First-principles data

ωB97M-V/SMD//B3LYP-D4 run on aqueous silicon–hydrogen bond oxidation in the Si(SiH₃)₃–H cluster model of Si with HO₂⁻ as the oxidant, single-step oxidation in 1 M etchant, 6 extra water molecules treated explicitly (remark: this method missed its lab check; the change with temperature is unreliable; probably too high, as this functional overestimates saddles with a long O-O bond) finished: Gibbs free energy barrier at 80 °C (largest rise from the reactants or any preceding minimum) = 111.4 kJ mol⁻¹, log10 of the Eyring rate constant per bond (s⁻¹) at 80 °C and 1 M etchant = -3.6
ωB97M-V/SMD//B3LYP-D4 run on Si-H bond oxidation by H₂O₂ in aqueous solution (Si cluster model SiH(SiH₃)F-H), stepwise oxidative pathway, 1 M etchant, 3 added explicit waters (remark: this method missed its lab check; the change with temperature is unreliable) finished: Gibbs free energy barrier at 80 °C (largest rise from the reactants or any preceding minimum) = 123.1 kJ mol⁻¹, log10 of the Eyring rate constant per bond (s⁻¹) at 80 °C and 1 M etchant = -5.3
ωB97M-V/SMD//B3LYP-D4 run on aqueous-phase reaction in which H₂SO₅ oxidizes the Ge-H bond of a GeH₂(SiH₃)-H cluster used to model SiGe, 3 extra explicit H2O, preassociated etchant at 1 mol/L, concerted oxidation (remark: this method missed its lab check; the change with temperature is unreliable; B3LYP-D4 and ωB97M-V disagree, so the saddle may be misplaced; probably too high, as this functional overestimates saddles with a long O-O bond; ωB97M-V's barriers for Ge and SiGe are far above those from measured etch rates) finished: Gibbs free energy barrier at 80 °C (largest rise from the reactants or any preceding minimum) = 142.2 kJ mol⁻¹, log10 of the pseudo-first-order Eyring rate constant per bond in s⁻¹ at 80 °C and 1 mol/L preassociated etchant = -8.2, Gibbs free energy barrier at 130 °C (largest rise from the reactants or any preceding minimum) = 150.2 kJ mol⁻¹, log10 of the pseudo-first-order Eyring rate constant per bond in s⁻¹ at 130 °C and 1 mol/L preassociated etchant = -6.5
ωB97M-V/SMD//B3LYP-D4 run on the aqueous cleavage of the Si-C bond of Si(OSiH3)(OH)2-CH3 (a cluster model of a low-k organosilicate) by water (helped by NH3), 3 further explicit waters, etchant at 1 mol/L, associative path (remark: this method missed its lab check; the change with temperature is unreliable) finished: Gibbs free energy barrier at 80 °C (largest rise from the reactants or any preceding minimum) = 164.3 kJ mol⁻¹, log10 of the Eyring rate constant per bond (s⁻¹) at 80 °C and 1 M etchant = -11.4
ωB97M-V/SMD//B3LYP-D4 run on HCl-induced splitting of GaCl₂(H₂O)-NHGa(OH)₂(H₂O) (GaN model cluster) at its Ga–N bond under aqueous conditions, explicit solvation by 3 extra waters, 1 molar etchant in preassociated form, bond from metal to entering group formed first (remark: this method missed its lab check; the change with temperature is unreliable; the metal has fewer neighbors than in many solids, so may react far more easily than its film; the metal may hold too few waters; ωB97M-V's barriers on metals are below measured ones; forms with a further bridge, which can be much lower, were left out) finished: Gibbs free energy barrier at 80 °C (largest rise from the reactants or any preceding minimum) = 67.1 kJ mol⁻¹, log10 of the pseudo-first-order Eyring rate constant per bond in s⁻¹ at 80 °C and 1 mol/L preassociated etchant = 2.9
ωB97M-V/SMD//B3LYP-D4 run on the aqueous cleavage of the Si-O bond of Si(OSiH3)F2-OSiH3 (a cluster model of SiO2) by OH⁻, no further explicit waters, etchant at 1 mol/L, associative path (remark: this method missed its lab check; the change with temperature is unreliable; with so few waters the barrier may be far off) finished: Gibbs free energy barrier at 80 °C (largest rise from the reactants or any preceding minimum) = 71.9 kJ mol⁻¹, log10 of the Eyring rate constant per bond (s⁻¹) at 80 °C and 1 M etchant = 2.2
ωB97M-V/SMD//B3LYP-D4 run on water attack on cluster-modeled AlN (Al(NH₂)₂(NH₃)-NHAl(NH₂)₂(NH₃)) with Al-N bond rupture in aqueous solution, hydrolyzed in pure water, 3 more waters included explicitly (remark: this method missed its lab check; the change with temperature is unreliable; the metal has fewer neighbors than in many solids, so may react far more easily than its film; the metal may hold too few waters; ωB97M-V's barriers on metals are below measured ones; forms with a further bridge, which can be much lower, were left out) finished: Gibbs free energy barrier at 80 °C (largest rise from the reactants or any preceding minimum) = 33.1 kJ mol⁻¹, log10 k (Eyring, per bond, k in s⁻¹, 80 °C, pure water) = 8.0, Gibbs free energy barrier at 160 °C (largest rise from the reactants or any preceding minimum) = 33.2 kJ mol⁻¹, log10 k (Eyring, per bond, k in s⁻¹, 160 °C, pure water) = 8.9
ωB97M-V/SMD//B3LYP-D4 run on the aqueous cleavage of the Si-C bond of Si(OH)2F-CH3 (a cluster model of a low-k organosilicate) by HF with H3O⁺, 3 further explicit waters, etchant at 1 mol/L, its parts already together, associative path (remark: this method missed its lab check; the change with temperature is unreliable) finished: Gibbs free energy barrier at 80 °C (largest rise from the reactants or any preceding minimum) = 161.1 kJ mol⁻¹, log10 of the pseudo-first-order Eyring rate constant per bond in s⁻¹ at 80 °C and 1 mol/L preassociated etchant = -11.0